Computed values

HfMn4Sn (F-43m) / r²SCAN / free-carrier plasma frequency: 2.14 eV / root mean square (RMS) electron velocity on the Fermi surface: 2.08 ×10⁵ m/s / λ × ρ0: 24.0 ×10⁻¹⁶ Ω m²
Ni15GaGe4 (P4/mmm) / r²SCAN / free-carrier plasma frequency: 1.82 eV / root mean square (RMS) electron velocity on the Fermi surface: 1.62 ×10⁵ m/s / λ × ρ0: 30.1 ×10⁻¹⁶ Ω m² / min. plasma freq.: 1.56 eV / maximum plasma frequency: 1.93 eV / ρλ product along the best axis: 25.5 ×10⁻¹⁶ Ω m²
BaPd2PtAs2 (I4/mmm) / r²SCAN / free-carrier plasma frequency: 4.56 eV / root mean square (RMS) electron velocity on the Fermi surface: 6.72 ×10⁵ m/s / λ × ρ0: 16.7 ×10⁻¹⁶ Ω m² / min. plasma freq.: 3.64 eV / maximum plasma frequency: 5.99 eV / ρλ product along the best axis: 10.3 ×10⁻¹⁶ Ω m²
TiFe5 (Cmmm) / r²SCAN / free-carrier plasma frequency: 4.52 eV / root mean square (RMS) electron velocity on the Fermi surface: 3.81 ×10⁵ m/s / λ × ρ0: 10.7 ×10⁻¹⁶ Ω m² / min. plasma freq.: 4.02 eV / maximum plasma frequency: 5.03 eV / ρλ product along the best axis: 9.17 ×10⁻¹⁶ Ω m²
Y2In3Ge (Pmm2) / r²SCAN / free-carrier plasma frequency: 3.94 eV / root mean square (RMS) electron velocity on the Fermi surface: 6.13 ×10⁵ m/s / λ × ρ0: 20.5 ×10⁻¹⁶ Ω m² / min. plasma freq.: 3.77 eV / maximum plasma frequency: 4.17 eV / ρλ product along the best axis: 18.4 ×10⁻¹⁶ Ω m²
Cu2Zn3Al (Fddd) / r²SCAN / free-carrier plasma frequency: 7.76 eV / root mean square (RMS) electron velocity on the Fermi surface: 10.5 ×10⁵ m/s / λ × ρ0: 9.55 ×10⁻¹⁶ Ω m² / min. plasma freq.: 7.24 eV / maximum plasma frequency: 8.10 eV / ρλ product along the best axis: 8.76 ×10⁻¹⁶ Ω m²
Ca8MgPt2 (C2/m) / r²SCAN / free-carrier plasma frequency: 2.65 eV / root mean square (RMS) electron velocity on the Fermi surface: 3.31 ×10⁵ m/s / λ × ρ0: 25.4 ×10⁻¹⁶ Ω m² / min. plasma freq.: 2.50 eV / maximum plasma frequency: 2.86 eV / ρλ product along the best axis: 22.5 ×10⁻¹⁶ Ω m²
Rh2AuZn9 (P4/mmm) / r²SCAN / free-carrier plasma frequency: 5.86 eV / root mean square (RMS) electron velocity on the Fermi surface: 8.27 ×10⁵ m/s / λ × ρ0: 12.4 ×10⁻¹⁶ Ω m² / min. plasma freq.: 4.41 eV / maximum plasma frequency: 6.46 eV / ρλ product along the best axis: 10.3 ×10⁻¹⁶ Ω m²
YNbAl4 (F-43m) / r²SCAN / free-carrier plasma frequency: 0.58 eV / root mean square (RMS) electron velocity on the Fermi surface: 2.29 ×10⁵ m/s / λ × ρ0: 382 ×10⁻¹⁶ Ω m²
Ti2Se2S (R-3m) / r²SCAN+rVV10 / free-carrier plasma frequency: 3.01 eV / root mean square (RMS) electron velocity on the Fermi surface: 4.10 ×10⁵ m/s / λ × ρ0: 23.3 ×10⁻¹⁶ Ω m² / min. plasma freq.: 1.60 eV / maximum plasma frequency: 3.51 eV / ρλ product along the best axis: 17.4 ×10⁻¹⁶ Ω m²
Y2PtCuAl4 (Amm2) / r²SCAN / free-carrier plasma frequency: 3.41 eV / root mean square (RMS) electron velocity on the Fermi surface: 6.03 ×10⁵ m/s / λ × ρ0: 26.2 ×10⁻¹⁶ Ω m² / min. plasma freq.: 2.37 eV / maximum plasma frequency: 4.13 eV / ρλ product along the best axis: 18.1 ×10⁻¹⁶ Ω m²
Zr2TaMo (P4mm) / r²SCAN / free-carrier plasma frequency: 5.04 eV / root mean square (RMS) electron velocity on the Fermi surface: 3.98 ×10⁵ m/s / λ × ρ0: 8.29 ×10⁻¹⁶ Ω m² / min. plasma freq.: 4.00 eV / maximum plasma frequency: 5.49 eV / ρλ product along the best axis: 6.82 ×10⁻¹⁶ Ω m²
La2PdAgSb4 (P-4m2) / r²SCAN+rVV10 / free-carrier plasma frequency: 4.01 eV / root mean square (RMS) electron velocity on the Fermi surface: 5.37 ×10⁵ m/s / λ × ρ0: 18.5 ×10⁻¹⁶ Ω m² / min. plasma freq.: 2.44 eV / maximum plasma frequency: 4.60 eV / ρλ product along the best axis: 14.7 ×10⁻¹⁶ Ω m²
Zr4NiPd (P4/mcc) / r²SCAN / free-carrier plasma frequency: 2.54 eV / root mean square (RMS) electron velocity on the Fermi surface: 2.14 ×10⁵ m/s / λ × ρ0: 17.9 ×10⁻¹⁶ Ω m² / min. plasma freq.: 2.52 eV / maximum plasma frequency: 2.59 eV / ρλ product along the best axis: 16.3 ×10⁻¹⁶ Ω m²
Ti2VCo (Fm-3m) / r²SCAN / free-carrier plasma frequency: 3.50 eV / root mean square (RMS) electron velocity on the Fermi surface: 2.93 ×10⁵ m/s / λ × ρ0: 12.8 ×10⁻¹⁶ Ω m² / current spin polarisation P: -29 %
La3FeSn (Pm-3m) / r²SCAN / free-carrier plasma frequency: 3.93 eV / root mean square (RMS) electron velocity on the Fermi surface: 6.10 ×10⁵ m/s / λ × ρ0: 19.7 ×10⁻¹⁶ Ω m²